{"formula": "interstitial Ir in amorphous La2Hf2O7", "case": "charge 0, mean over cells", "xc": "HSE06 on r2SCAN geometries", "remark": "not checked against measurements; a learned potential made the glass", "barrier to migrate 10 Å from its lowest site [eV]": 2.11}
{"formula": "interstitial Sn in amorphous Zr2Al2O7", "case": "charge +2, mean over cells", "xc": "PBEsol on r2SCAN geometries", "remark": "not checked against measurements; a learned potential made the glass; a lower path may be missing", "barrier to migrate 10 Å from its lowest site [eV]": 3.89}
{"formula": "an extra Ag atom in amorphous sp²-bonded BN", "case": "charge +1, mean over cells", "xc": "PBEsol on r2SCAN geometries", "remark": "not checked against measurements; the glass is a bond-switching model", "barrier to migrate 10 Å from its lowest site [eV]": 1.38}
{"formula": "interstitial Ru in amorphous Y2O3", "case": "charge +2, mean over cells", "xc": "HSE06 on r2SCAN geometries", "remark": "not checked against measurements; a learned potential made the glass; may be too low, as a lower state was found; a lower path may be missing", "barrier to migrate 10 Å from its lowest site [eV]": 3.45}
{"formula": "interstitial Ru in amorphous WO3", "case": "charge +3, mean over cells", "xc": "PBEsol on r2SCAN geometries", "remark": "not checked against measurements; a learned potential made the glass; a lower path may be missing; the glass settles at the lowest site, which raises the barrier", "barrier to migrate 10 Å from its lowest site [eV]": 2.75}
{"formula": "an extra Ir atom in borophosphosilicate glass with three B and two P to 14 Si", "case": "charge 0, mean over cells", "xc": "r²SCAN", "remark": "not checked against measurements; the glass is a bond-switching model", "barrier to migrate 10 Å from its lowest site [eV]": 2.52}
{"formula": "low-density amorphous SiO2 with a single Rh interstitial", "case": "charge +1, mean over cells", "xc": "DD-PBE0 on r2SCAN geometries", "remark": "not checked against measurements; the glass is a bond-switching model", "barrier to migrate 10 Å from its lowest site [eV]": 0.52}
{"formula": "interstitial Ni in amorphous In2O3", "case": "charge +2, mean over cells", "xc": "HSE06 on r2SCAN geometries", "remark": "not checked against measurements; a learned potential made the glass; charge or spin leaves the guest in some cells; an electronic state is unsure", "barrier to migrate 10 Å from its lowest site [eV]": 2.19}
{"formula": "an extra Al atom in amorphous La2Hf2O7", "case": "charge +1, mean over cells", "xc": "r2SCAN+rVV10 on r2SCAN geometries", "remark": "not checked against measurements; a learned potential made the glass; charge or spin leaves the guest in some cells; a lower path may be missing", "barrier to migrate 10 Å from its lowest site [eV]": 2.52}
{"formula": "an extra Ag atom in amorphous SiOₓ with x = 1.5", "case": "charge +1, mean over cells", "xc": "HSE06 on r2SCAN geometries", "remark": "not checked against measurements; the glass is a bond-switching model", "barrier to migrate 10 Å from its lowest site [eV]": 0.33}
{"formula": "interstitial Rh in amorphous TiSi2O6", "case": "charge 0, mean over cells", "xc": "PBEsol on r2SCAN geometries", "remark": "not checked against measurements; a learned potential made the glass", "barrier to migrate 10 Å from its lowest site [eV]": 1.17}
{"formula": "interstitial Ir in amorphous ZnSnO3", "case": "charge +3, mean over cells", "xc": "DD-PBE0 on r2SCAN geometries", "remark": "not checked against measurements; a learned potential made the glass; a saddle is unconfirmed", "barrier to migrate 10 Å from its lowest site [eV]": 4.18}